We ran optB88-vdW on IrNi₂Ge₄ [R3̄m] (remark: doubtful: it includes the strain energy of another functional's geometry) and found that its E_form is -0.1 eV/atom.
When Ta₃AgAu [Cm] is calculated with hybrid DFT (HSE06) (remark: doubtful: it includes the strain energy of another functional's geometry), the E_form is 0.0 eV/atom.
When Ca₄Cu₃Zn [Pmm2] is calculated with OFR2 (remark: doubtful: it includes the strain energy of another functional's geometry), the E_form is -0.1 eV/atom.
When Sr₂HfBiO₆ [P1̄] is calculated with DFT (PBEsol) (remark: doubtful: it relaxed to a cell whose proportions differ from the given one's by over 8%), the E_form is -2.7 eV/atom.
We ran PET-OMat-S+D3(BJ) (machine-learned potential) on InGa3Al3Sb7 [R3m] and found that its E_form is -0.1 eV/atom.
When BaTeCl [C2/m] is calculated with DFT (PBEsol), the E_form is -1.9 eV/atom.
When Mn3FeV2Al2 [Fmmm] is calculated with DFT (PBEsol) (remark: doubtful), the E_form is -0.3 eV/atom.
We ran rev-vdW-DF2 on WSnS₂Se₂ [P3̄m1] and found that its E_form is -0.4 eV/atom.
We ran PET-OMAD-S (machine-learned potential) on Al6N5As [R3] and found that its E_form is -1.1 eV/atom.
When Nb₄MoIr₃ [I4/mmm] is calculated with rev-vdW-DF2 (remark: doubtful: it includes the strain energy of another functional's geometry), the E_form is -0.3 eV/atom.
When Y2ScInN4 [C2/m] is calculated with DFT-LDA (remark: doubtful: it includes the strain energy of another functional's geometry), the E_form is -1.6 eV/atom.
When W₂VSnSe₈ [P3m1] is calculated with r2SCAN+rVV10, the E_form is -0.4 eV/atom.
We ran hybrid DFT (HSE06) on K₄Na₂PBi [P6̄m2] and found that its E_form is -0.4 eV/atom.
When LiLa2AuO2Se2 [P-4m2] is calculated with hybrid DFT (HSE06), the E_form is -2.4 eV/atom.
When K₂CdGeSe₃S [Cmm2] is calculated with PET-OMat-S (machine-learned potential), the E_form is -0.8 eV/atom.
When Ba4NiNbO8 [Cmmm] is calculated with DFT (PBEsol), the E_form is -2.6 eV/atom.
When YSc₂InN₄ [P2/m] is calculated with MACE-MPA-0 (machine-learned potential), the E_form is -1.3 eV/atom.
We ran PET-MAD-S 1.6+D3(BJ) (machine-learned potential) on CFN [I4mm] and found that its E_form is -0.2 eV/atom.
When BaMg2Au2 [I4/mmm] is calculated with DFT-LDA, the E_form is -0.6 eV/atom.
When Mg₄Ta₂Pd₃Pt₃ [P4/mmm] is calculated with DFT (r2SCAN), the E_form is -0.7 eV/atom.
When AgAuSnO₂ [C2/c] is calculated with DFT-LDA (remark: doubtful: it relaxed to a cell whose proportions differ from the given one's by over 8%), the E_form is -0.8 eV/atom.
When C₄H₈N₁₂Se₆ [P2₁/c] is calculated with rVV10, the E_form is 0.3 eV/atom.
We ran r2SCAN+D3(BJ) on CuGaSb [I4mm] and found that its E_form is 0.3 eV/atom.
We ran PET-OMat-S (machine-learned potential) on Zr₂PdNiSi₄ [Pm] and found that its E_form is -0.5 eV/atom.